[r²SCAN+rVV10] amorphous Si–Y–O (30.2 at.% Si, 3.7 at.% Y and 66 at.% O) (remark: a learned potential made the glass): ρ = 2.540 g/cm3, Young's modulus E = 56.537 GPa, average cation CN = 4.151, avg. bond length = 1.709 Å, per-atom formation energy = -3.037 eV/atom
[r²SCAN+rVV10] amorphous Sb53Te22S18Se7 (remark: a learned potential made the glass): ρ = 5.47 g/cm3
[r²SCAN+rVV10] amorphous Hf51Al25La24 oxide (remark: a learned potential made the glass): ρ = 7.362 g/cm3, Young's modulus E = 115.187 GPa, average cation CN = 6.155, avg. bond length = 2.166 Å, per-atom formation energy = -3.638 eV/atom
[r²SCAN+rVV10] amorphous Si–Al–O (23.9 at.% Si, 11.3 at.% Al and 64.8 at.% O) (remark: a learned potential made the glass): ρ = 2.326 g/cm3, Young's modulus E = 75.337 GPa, average cation CN = 4.028, avg. bond length = 1.665 Å, per-atom formation energy = -2.993 eV/atom